DFT (r2SCAN) gives a crystalline HfZrN2/a-HfSiO4 stack, interfacial oxygen 2 nm⁻² (remark: a learned potential made the glass) a metal work function after separation from the dielectric of 4.381 eV and an unrelaxed W_sep of 2.984 J/m².

DFT (r2SCAN) gives a crystalline Hf3WC4/a-HfO2 stack, interfacial oxygen 2 nm⁻² (remark: a learned potential made the glass) a metal work function after separation from the dielectric of 5.304 eV and an unrelaxed W_sep of 3.780 J/m².

DFT (r2SCAN) gives a crystalline V3AlN4/a-HfO2 stack, interfacial oxygen 7 nm⁻² (remark: a learned potential made the glass) a metal work function after separation from the dielectric of 5.604 eV.

DFT (r2SCAN) predicts that an AgMo/a-ZrO2 stack (remark: a learned potential made the glass) has a metal work function after separation from the dielectric of 4.044 eV and an unrelaxed W_sep of 0.931 J/m².

DFT (r2SCAN) predicts that a CuHf/a-HfO2 stack (remark: a learned potential made the glass) has a metal work function after separation from the dielectric of 3.651 eV and an unrelaxed W_sep of 3.359 J/m².

DFT (r2SCAN) gives a Tl3Co/a-Al2O3 stack (remark: a learned potential made the glass) a metal work function after separation from the dielectric of 3.470 eV and an unrelaxed W_sep of 0.338 J/m².

DFT (r2SCAN) gives a crystalline W3AlC4/a-HfSiO4 stack, interfacial oxygen 4.5 nm⁻² (remark: a learned potential made the glass) a metal work function after separation from the dielectric of 4.902 eV.

DFT (r2SCAN) predicts that crystalline TiN on amorphous HfSiO4 with 2 O/nm² between them (remark: a learned potential made the glass) has a metal work function after separation from the dielectric of 4.597 eV and an unrelaxed W_sep of 1.970 J/m².

DFT (r2SCAN) predicts that a crystalline Tl/a-Al2O3 stack (remark: a learned potential made the glass) has a metal work function after separation from the dielectric of 3.533 eV and an unrelaxed W_sep of 0.295 J/m².

DFT (r2SCAN) predicts that a crystalline MoSc/a-Al2O3 stack (remark: a learned potential made the glass) has a metal work function after separation from the dielectric of 3.204 eV and an unrelaxed W_sep of 3.988 J/m².

DFT (r2SCAN) predicts that a crystalline Pd3Mo/a-Al2O3 stack, interfacial oxygen 7 nm⁻² (remark: a learned potential made the glass) has a metal work function after separation from the dielectric of 5.581 eV and an unrelaxed W_sep of 2.281 J/m².

DFT (r2SCAN) predicts that crystalline Pd3W on amorphous HfO2 with 7 O/nm² between them (remark: a learned potential made the glass) has a metal work function after separation from the dielectric of 6.356 eV and an unrelaxed W_sep of 2.553 J/m².

DFT (r2SCAN) predicts that a largely disordered Al3Zr/a-Al2O3 stack, interfacial oxygen 7 nm⁻² (remark: a learned potential made the glass) has a metal work function after separation from the dielectric of 4.101 eV.

DFT (r2SCAN) gives a PbZr/a-HfSiO4 stack (remark: a learned potential made the glass) a metal work function after separation from the dielectric of 3.963 eV and an unrelaxed W_sep of 0.504 J/m².

DFT (r2SCAN) gives a largely disordered LuZn/a-Al2O3 stack, interfacial oxygen 2 nm⁻² (remark: a learned potential made the glass) a metal work function after separation from the dielectric of 3.326 eV and an unrelaxed W_sep of 3.873 J/m².

DFT (r2SCAN) predicts that largely disordered SrW on amorphous HfO2 with 4.5 O/nm² between them (remark: a learned potential made the glass) has a metal work function after separation from the dielectric of 2.747 eV.